{"compound": "wurtzite GaN", "space_group": "P63mc", "system": "As on N's site next to Mg on Ga's site, charge 0, spin 1/2, about C3v symmetry, nucleus: Ga with 4 N at 1.93 to 2.00 Å, 4.88 Å from the atom with the most spin, mean of 3 alike", "method": "PBEsol on HSE06 geometries", "remark": "the isotropic part lacks core polarization", "isotropic ⁶⁹Ga hyperfine coupling a [MHz]": -0.20, "axial ⁶⁹Ga hyperfine coupling b (A∥ = a + 2b) [MHz]": 3.64}